| Crystal | Symmetry | System | Method | Remark | Result |
|---|---|---|---|---|---|
| bare (110) face of molybdenum | - | Mo(C6H6)2 adsorbed on a full inhibitor layer of butanethiol (bound by BuSH → C4H9S* + ½ H2; 5.9 per nm²), less one molecule per cell,, 1.54 nm² cell, gas at 10 Pa | transition-state theory on rev-vdW-DF2//r2SCAN+rVV10 | not checked against measurements; a structure isn't fully relaxed; with estimated vibrations | log10 of the equilibrium fractional coverage by the intact molecule, ignoring reactions (250 °C) -8.3 |
| CH$_{2}$OH(a) → CH$_{2}$(a) + OH(a), Ti$_{5}$Si$_{3}$(0001), Si/Ti termination | - | - | rev-vdW-DF2 | this method missed its lab check; the program warned about an electronic state | activation barrier from the adsorbed reactant 0.13 eV |
| polar orthorhombic (Pca21) ZrO2 with Ce on 6.25% of the cation sites | - | (001) film at +3% biaxial strain, one quasi-random Zr30Ce2O64 cell, single domain, axis 1 the long one and 3 along the polarization as counted from fluorite | r²SCAN | not checked against measurements | elastic constant C44 73 GPa; elastic constant C55 27 GPa; elastic constant C66 67 GPa |
| gas-phase reaction SiH3Me + H2O → SiH2Me(OH) + H2 | - | - | transition-state theory on ωB97M(2)//PBE0-D3(BJ) | not checked against measurements; the barrier from the reactants' complex may be much higher | log10 of the rate per molecule in s⁻¹ under 100 Pa of the co-reactant (200 °C) -14.2; log10 of the rate per molecule in s⁻¹ under 100 Pa of the co-reactant (300 °C) -11.2; log10 of the rate per molecule in s⁻¹ under 100 Pa of the co-reactant (400 °C) -9.0 |
| gaseous BCl2(acac) | - | name: (acetylacetonato)dichloroborane | ωB97X-D3(BJ) | - | shortest B-Cl distance (center to ligand) 1.809 Å; longest B-Cl distance (center to ligand) 1.840 Å; B-O distance (center to ligand) 1.498 Å; Cl-B-Cl angle 114 degrees; smallest Cl-B-O angle 108 degrees; largest Cl-B-O angle 109 degrees |
| gas-phase dissociative ionization e⁻ + SiMe3(iPr) → SiMe2(iPr) + CH3⁺ + 2 e⁻ | - | - | PBE0-D3(BJ)//ωB97X-D3(BJ) | not checked against measurements | thermochemical threshold energy at 0 K 13.78 eV |
| intermetallic Ca$_{5}$Cu$_{2}$Cd | I4/mcm, no. 140 | r2SCAN structure | HSE06 + Boltzmann transport with a constant mean free path | the same calculation in r2SCAN missed its lab check; a component's sign depends on the scattering that is assumed | ordinary weak-field Hall coefficient at 295 K (negative if electron-like) (field along a) -0.710 ×10⁻¹⁰ m³/C; ordinary weak-field Hall coefficient at 295 K (negative if electron-like) (field along c) 0.300 ×10⁻¹⁰ m³/C; ordinary weak-field Hall coefficient at 295 K (negative if electron-like) (averaged over directions) -0.373 ×10⁻¹⁰ m³/C |
| gas-phase reaction BMe2(NiPr2) → BMe2(NHiPr) + propene | - | - | PBE0-D3(BJ) | not checked against measurements | reaction enthalpy at 298 K 56.0 kJ/mol; reaction entropy at 298 K and 1 bar 201 J/(mol K) |
| neutral Mo atom interacting with a second neutral Mo atom in vacuum | - | lowest electronic state found, head-on collision, by centre-of-mass energy | scalar-relativistic Hartree-Fock | not checked against measurements | distance of closest approach (at 3000 eV) 0.4761 Å |
| surface reaction Co(CH$_{2}$CHCH$_{2}$)(ads) + H(ads) → Co(ads) + CH$_{3}$CHCH$_{2}$(ads) on Co/Si-terminated CoSi(100) | - | - | rev-vdW-DF2 | this method missed its lab check; the saddle is only one stage's, and another may be higher; DFT didn't follow the whole path; the saddle is mainly another motion than the bond's breaking | activation barrier from the separately adsorbed reactants 0.92 eV |
| bare TiN(100) vs. amorphous SiO$_{2}$ (4.1 OH nm⁻²) | - | initial uptake of MoCl5 after the inhibitor pyridine (100 Pa; a full layer wherever it stays), precursor at 10 Pa | transition-state theory on r2SCAN+rVV10 (no better than guessing on published processes) | this method missed its lab check on sticking probabilities; first steps on ideal surfaces, not a film's selectivity; one patch of a glass that a learned potential made; the slab has a lower form; this approach missed its lab check on selectivity; uptake on SiO2 may be too low; uptake on TiN(100) may be too high | log10 of the uptake rate on TiN(100) over that on SiO2 (250 °C) 1.0; log10 of the uptake rate on TiN(100) over that on SiO2 (400 °C) 1.8 |
| intermetallic NiAl | Pm$\bar{3}$m, no. 221 | Al$_\text{i}$ | PBEsol + dilute-defect thermodynamics | not checked against measurements; a host atom left its site as it relaxed; may not be converged with the cell's size; may depend on the cell's size | effective formation energy at low temperature (stoichiometric crystal) 5.67 eV |
| splitting of Si(OH)$_{3}$-OH at its Si-O bond by HCl with water as the solvent | - | 3 further explicit waters, etchant at 1 mol/L, its parts already together, associative path | DLPNO-CCSD(T)/CBS//B3LYP-D4 plus ωB97M-V/SMD solvation | this method missed its lab check | Gibbs energy of the reactant complex relative to the separated reactants (25 °C) 12.8 kJ/mol; Gibbs energy of the first transition state relative to the separated reactants (Si-Cl forms and 2 H transfers, 25 °C) 56.1 kJ/mol; Gibbs energy of the intermediate relative to the separated reactants (adduct, 25 °C) 51.6 kJ/mol; Gibbs energy of the second transition state relative to the separated reactants (Si-O breaks, 25 °C) 70.4 kJ/mol; Gibbs energy of the product complex relative to the separated reactants (25 °C) 33.6 kJ/mol |
| pair of neutral Ti and W atoms in vacuum | - | lowest electronic state found, classical scattering by the repulsive part of the potential, by centre-of-mass energy | scalar-relativistic r2SCAN | not checked against measurements | momentum-transfer cross section (at 100 eV) 3.90 Å²; momentum-transfer cross section (at 300 eV) 2.57 Å²; momentum-transfer cross section (at 1000 eV) 1.48 Å²; momentum-transfer cross section (at 3000 eV) 0.795 Å² |
| gaseous GaF2(NH2) | - | name: amidodifluorogallium | B2GP-PLYP-D3(BJ)//ωB97X-D3(BJ) | not checked against measurements | adiabatic ionization energy 10.27 eV; adiabatic electron affinity 0.92 eV; anion vertical detachment energy 2.05 eV |
| HCl-adsorbed hydroxylated hexagonal La$_{2}$O$_{3}$(0001) (5.0 HCl nm⁻², rearranged OH termination) | - | 1.20 nm² cell | HSE06//r2SCAN+rVV10 | a rebuilt layer, which a real surface needn't reach | shift of the vacuum level from the unmodified surface (against the potential deep in the slab) 3.15 eV |
| ruthenium silicide (Ru$_{2}$Si) | Pnma, no. 62 | complex of one Ru atom on an Si site and one Si vacancy | PBEsol | the same calculation in r2SCAN missed its lab check on diffusion in compounds; its lowest form is Ru vacancy plus 2 × Ru on Si's site; a lower path may exist | migration barrier (along a) 3.89 eV; activation energy of diffusion, formation plus migration (along a, stoichiometric crystal at 300 °C) 7.17 eV; migration barrier counted from the lowest metastable state on its path (along a) 3.64 eV; saddle-point energy relative to the unreconstructed defect (along a) 3.31 eV; migration barrier (along b) 3.75 eV; activation energy of diffusion, formation plus migration (along b, stoichiometric crystal at 300 °C) 7.03 eV |
| an O vacancy with added Cl near the interface of amorphous SiO2 on amorphous InGaZnO4 (model 2) | - | 3.2 Å into the amorphous InGaZnO4 from interface 1 | HISS | one site in one model; a nearby site is lower; a lower state of another sort isn't counted; a lower structure may be missing; not checked against measurements | passivation reaction energy (negative if exothermic) exchanging atoms with Cl2 molecules (Fermi level at mid-gap of amorphous InGaZnO4) -1.56 eV; passivation reaction energy (negative if exothermic) from HCl, releasing 1/2 H2 (Fermi level at mid-gap of amorphous InGaZnO4) -0.54 eV |
| first intermediate in the aqueous cleavage of the Ge-O bond of GeCl(OH)2-OGeH3 (a cluster model of GeO2) by H2O2 (keeping its O-O bond) | - | 3 further explicit waters, etchant at 1 mol/L, associative path; at this point: adduct | B3LYP-D4/C-PCM | - | Ge-O distance (bond to the leaving group) 1.785 Å |
| bare Ru(0001) | - | reaction TiCl3* → TiCl2* + Cl* (further dissociation; following TiCl4 → TiCl3* + Cl*; the grafted Ti is bonded to three Ru of the surface), 1.01 nm² cell | r2SCAN+rVV10 | not checked against measurements | reaction energy -0.45 eV; reaction energy (to the product, at the best site found) -0.56 eV |
| amorphous SiO$_{2}$ film surface with an areal OH density of 4.1/nm² | - | reaction O-H* + Ta(NtBu)(NMe2)3 → O-Ta(NHtBu)(NMe2)3* (Ta(NtBu)(NMe2)3 = (tert-butylimido)tris(dimethylamido)tantalum), 1.45 nm² cell | rev-vdW-DF2//r2SCAN+rVV10 | not checked against measurements; one patch of a glass that a learned potential made; the reference surface relaxed to a lower form; the slab has a lower form | reaction energy (from the separated reactants to the adsorbed products) -2.28 eV |
| Zr | P6$_{3}$/mmc, no. 194 | silver diffusing interstitially | r²SCAN | - | magnetic moment of Ag (in the lowest state) 0.0 μB; relaxation volume (in the lowest state) 20.4 Å³; shortest Ag-Zr distance (in the lowest state) 2.56 Å |
| wurtzite Al$_{0.75}$Sc$_{0.25}$N:Hf with 12.5% cation-site substitution and 4.17% of cation sites vacant for charge compensation | - | stress-free, one quasi-random Al28Sc12Hf6N48 cell | r2SCAN+rVV10 | this method missed its lab check | optical permittivity perpendicular to c 5.19; optical permittivity along c 5.49 |
| aqueous cleavage of the Si-O bond of Si((CH2)3NH2)(OH)2-OSiH3 (a cluster model of a low-k film or a silane's monolayer) by HF2⁻ | - | 3 further explicit waters, etchant at 1 mol/L, associative path | ωB97M-V/C-PCM//B3LYP-D4 | this method missed its lab check | Gibbs energy of the reactant complex relative to the separated reactants (25 °C) 2.5 kJ/mol; Gibbs energy of the first transition state relative to the separated reactants (Si-F forms, 25 °C) 34.3 kJ/mol; Gibbs energy of the intermediate relative to the separated reactants (adduct, 25 °C) 21.9 kJ/mol; Gibbs energy of the second transition state relative to the separated reactants (Si-O breaks, 25 °C) 47.7 kJ/mol; Gibbs energy of the product complex relative to the separated reactants (25 °C) 14.3 kJ/mol |
| shorted SrRuO$_{3}$(001)/KNbO$_{3}$(001)/SrRuO$_{3}$(001) MFM stack (tetragonal P4mm ferroelectric, SrO electrode termination) | - | 17 cation planes thick, ending in NbO2, cubic perovskite SrRuO3 strained to fit the film, abrupt single-domain model | PBEsol with a finer k-mesh on r2SCAN+rVV10 geometries | the same calculation in HSE06 missed its lab check; carriers spilled into the film in r2SCAN+rVV10, so barriers and fields reflect a pinned band edge, not the interface | electron barrier (interface that the polarization points away from) 0.12 eV; electron barrier (interface that the polarization points toward) -0.41 eV; hole barrier (interface that the polarization points away from) 1.43 eV; hole barrier (interface that the polarization points toward) 1.95 eV |
| the gas-phase ion-pair formation e⁻ + MoCl5(SMe) → MoCl4(SMe)⁺ (rearranged) + Cl⁻ + e⁻ | - | - | PBE0-D3(BJ)//ωB97X-D3(BJ) | not checked against measurements | thermochemical threshold energy at 0 K 6.22 eV |
| ferroelectric TaLiO$_{3}$ | - | Ti$_\text{Li}$ | HSE06 | this method missed its lab check on levels | emission width at 300 K (hole capture at charge +2) 0.74 eV |
| solution-phase equilibrium CH$_{2}$N$_{5}$⁻ + [Cd(H$_{2}$O)$_{7}$]²⁺ ⇌ [Cd(CH$_{2}$N$_{5}$)(H$_{2}$O)$_{5}$]⁺ + 2 H$_{2}$O (solvent: water) | - | ligand, in any protonation state: 5-aminotetrazolate | ωB97M-V/SMD//B3LYP-D4 with 12 explicit outer waters plus a DLPNO-CCSD(T) correction found without them | the same calculation in ωB97M-V/SMD missed its lab check; the method's mean absolute error on like measurements is 2.3 log units | log10 of the binding constant at 25 °C 6.0 |
| non-crystalline In–Ga–Zn oxide with [In]:[Ga]:[Zn] = 1:3:6 | - | O atom (bonded to 1 In, 1 Ga and 1 Zn; 2.44 Å from the defect) at an O vacancy holding two H (charge +2; as one H on metal and a hydroxyl; the missing O was bonded to 1 In, 1 Ga and 1 Zn; nearest metals Ga at 2.1 Å, Zn at 2.5 Å, In at 2.7 Å, Zn at 3.3 Å and Ga at 3.5 Å) | r²SCAN | such values missed their lab check; a learned potential made the glass | quadrupole coupling C_Q of ¹⁷O 4.32 MHz; field-gradient asymmetry η 0.68 |
| fluorinated α-Al$_{2}$O$_{3}$(0001) with 10.2×10¹⁴ F/cm² | - | reaction Al* + 3 F* + 3 Ga(NMe2)3(g) → Al vacancy + Al(NMe2)3(g) + 3 GaF(NMe2)2(g) at a top Al atom (originally bonded to 3 F and 3 O), in a rebuilt form of the surface, 1.37 nm² cell | ωB97M-V//r2SCAN+rVV10 | r2SCAN+rVV10 missed its lab check on which materials etch; the starting site has a lower form; the surface has many rebuilt forms, and lower ones may exist | overall reaction energy per atom removed 5.57 eV |
| gaseous ZnMe2 | - | name: dimethylzinc | binary-encounter-Bethe (BEB) theory on Hartree-Fock orbitals with an ωB97M-V threshold | not checked against measurements | total electron-impact ionization cross section at 10 eV 0.0751 Å²; total electron-impact ionization cross section at 12 eV 0.417 Å²; total electron-impact ionization cross section at 15 eV 1.30 Å²; total electron-impact ionization cross section at 20 eV 3.35 Å²; total electron-impact ionization cross section at 30 eV 6.19 Å²; total electron-impact ionization cross section at 50 eV 8.53 Å² |
| an In dangling bond (backed by two As and one O) near the interface of HfO2 on In-terminated InAs(001) | - | 0.3 Å into the InAs from interface 1, the upper cation-terminated (001) face of InAs against HfO2, total charge 0, reaction: In-H → bare In + H in a nearby bond | r2SCAN + transition-state theory with a kT/h prefactor | one path at one site in one model; the bonds that change differ from those named; not checked against measurements | log10 of the zero-point-corrected forward rate per second (at 125 °C) -4.7; log10 of the zero-point-corrected forward rate per second (at 400 °C) 2.7; log10 of the zero-point-corrected reverse rate per second (at 125 °C) 9.6; log10 of the zero-point-corrected reverse rate per second (at 400 °C) 11.2 |